[r2SCAN] La2Pt4NiGa3 (C222): mean density of states in a window of roughly ±0.4 eV centred on E_F = 0.609 states/eV per atom
[MS0] rhombohedral Ca2Pd3Sn2 (R3m), sodium substitutional on calcium (11-fold site), x_Na = 12.5%: mean density of states in a window of roughly ±0.4 eV centred on E_F = 0.473 states/eV per atom
[PBEsol] trigonal YbPdTl (P31m), zinc substitutional on thallium, substituted fraction x = 1/9 (remark: doubtful): mean density of states in a window of roughly ±0.4 eV centred on E_F = 3.836 states/eV per atom
[vdW-DF-cx] orthorhombic InGaNAs (Pmm2), neutral missing gallium atom, 32-site supercell: mean density of states in a window of roughly ±0.4 eV centred on E_F = 0.208 states/eV per atom
[rVV10] TiSn2Pt2Se10 (C2/m): mean density of states in a window of roughly ±0.4 eV centred on E_F = 0.289 states/eV per atom
[r²SCAN+SOC] PtAu2Sn3 (R-3c), Ge substituting for Sn, 1 in 12: mean density of states in a window of roughly ±0.4 eV centred on E_F = 0.350 states/eV per atom
[HSE03] monoclinic Sc3AsSe2 (C2/m): mean density of states in a window of roughly ±0.4 eV centred on E_F = 0.417 states/eV per atom
[r2SCAN] trigonal ScZrN (P3m1), carbon substitutional on nitrogen, substituted fraction x = 1/9: mean density of states in a window of roughly ±0.4 eV centred on E_F = 0.694 states/eV per atom
[WC] Ti2MoCu (P4/mmm), Mn substituting for Ti, 1 in 16: mean density of states in a window of roughly ±0.4 eV centred on E_F = 0.983 states/eV per atom, spin polarization around the Fermi energy = -0.40 %, total magnetization of the cell = 2.559 Bohr magnetons, maximum local spin moment = 2.828 Bohr magnetons
[LDA] orthorhombic BaIrIn4 (Pmma): mean density of states in a window of roughly ±0.4 eV centred on E_F = 0.383 states/eV per atom
[HSE06] monoclinic Au3O4 (P21/c), silver substitutional on gold (site 2 of 2), substituted fraction x = 1/12: mean density of states in a window of roughly ±0.4 eV centred on E_F = 0.197 states/eV per atom
[r²SCAN-L] tetragonal Ti3VMo4Pd4 (I4mm): mean density of states in a window of roughly ±0.4 eV centred on E_F = 0.683 states/eV per atom, mixing enthalpy with respect to P4/nmm VMoPd and P4/nmm TiMoPd = -2.354 meV atom⁻¹
[PBEsol] tetragonal Zr5Ni4Al (P4/m), niobium substitutional on zirconium (4-fold site), substituted fraction x = 1/15: mean density of states in a window of roughly ±0.4 eV centred on E_F = 0.825 states/eV per atom
[PBEsol] monoclinic PdPtNi2Si2 (P21/m): mean density of states in a window of roughly ±0.4 eV centred on E_F = 0.198 states/eV per atom
[r2SCAN] rhombohedral Mn2Fe2Ni3 (R3m), rhenium substitutional on manganese (next to 6 Mn and 6 Ni), x_Re = 25%: mean density of states in a window of roughly ±0.4 eV centred on E_F = 0.823 states/eV per atom, spin polarization around the Fermi energy = -46.82 %, total magnetization of the cell = 25.84 Bohr magnetons, maximum local spin moment = 3.573 Bohr magnetons
[HSE06] cubic TiNbV4 (F-43m), neutral vanadium antisite on the niobium site, 24-site supercell: mean density of states in a window of roughly ±0.4 eV centred on E_F = 1.378 states/eV per atom
[PBEsol] Y5Zn2Bi (I4/mcm), Zr substituting for Y (14-fold site), 1 in 20: mean density of states in a window of roughly ±0.4 eV centred on E_F = 0.988 states/eV per atom
[PBEsol] Ag5CuAl4 (Pm): mean density of states in a window of roughly ±0.4 eV centred on E_F = 0.243 states/eV per atom
[r2SCAN] tetragonal LaCu2O4 (I41/a), neutral missing lanthanum atom, 28-site supercell: mean density of states in a window of roughly ±0.4 eV centred on E_F = 0.247 states/eV per atom, spin polarization around the Fermi energy = 30.95 %, total magnetization of the cell = 0.999 Bohr magnetons, maximum local spin moment = 0.154 Bohr magnetons
[AM05] monoclinic Au5Ag2Cu (C2/m), neutral interstitial copper, 32-site supercell: mean density of states in a window of roughly ±0.4 eV centred on E_F = 0.298 states/eV per atom
[r²SCAN+SOC] tetragonal TiZnIn2 (P4/mmm), gold substitutional on zinc, substituted fraction x = 1/8: mean density of states in a window of roughly ±0.4 eV centred on E_F = 0.359 states/eV per atom
[LDA] CrPt2Al (P4/mmm), Ga substituting for Al, 25% Ga: mean density of states in a window of roughly ±0.4 eV centred on E_F = 0.652 states/eV per atom, spin polarization around the Fermi energy = 41.20 %, total magnetization of the cell = 14.05 Bohr magnetons, maximum local spin moment = 2.825 Bohr magnetons
[r2SCAN] A15 V3As (Pm-3n): mean density of states in a window of roughly ±0.4 eV centred on E_F = 0.689 states/eV per atom
[HSE06] CaPd2Sn (Pna21): mean density of states in a window of roughly ±0.4 eV centred on E_F = 0.378 states/eV per atom